Simulation summary

Q: What does HSE give for the (11-20) surface of Ni3Cu in R-3m, rhombohedral (7.4 Å film) (remark: doubtful)?
A: The work function is 4.13 eV.

Q: What does LDA give for the (010) surface of Ta5Ru in Cmmm, orthorhombic (20.5 Å film)?
A: The work function is 4.57 eV.

Q: What does HSE give for the (10-10) surface of CrNi5 in P-62m, hexagonal (7.4 Å film) (remark: doubtful)?
A: The work function is 4.07 eV.

Task: estimate the r²SCAN result for the (11-20) surface of VPd2Au in R3m, rhombohedral (8.3 Å film).
Answer: work function 4.52 eV

Q: What does r²SCAN give for the (010) surface of TiNbRu3Al in Amm2, orthorhombic (4.3 Å film)?
A: The work function is 4.59 eV.

Q: What does GGA-PBEsol give for the (100) surface of SrAuCuSi2 in I-4m2 (4.2 Å film)?
A: The work function is 3.59 eV.

Q: What does vdW-DF2 give for the (10-10) surface of Sc8Te in P-62m, hexagonal (21.7 Å film)?
A: The work function is 3.59 eV.

Q: What does HSE give for the (010) surface of Pt5Sn in Cmmm, orthorhombic (11.9 Å film)?
A: The work function is 5.49 eV.

Task: estimate the SOGGA result for the (110) surface of Pd2AuCu3 in P4/mmm (8.6 Å film).
Answer: work function 5.03 eV

Task: estimate the r²SCAN result for the (11-20) surface of SrCaPtAl in R3m (10.8 Å film).
Answer: work function 3.03 eV

Q: What does mTASK give for the (001) surface of SrPd5Bi2 in Immm, orthorhombic (17.2 Å film)?
A: The work function is 3.90 eV.

Q: What does GGA-PBEsol give for the (010) surface of MoRuAl4 in Cmmm, orthorhombic (8.5 Å film)?
A: The work function is 3.84 eV.